First-principles data

r2SCAN+rVV10 gives Fe2TiGa (Fm-3m) (remark: the magnetic order is undecided) a magnetic moment of 0.90 Bohr magnetons per atom.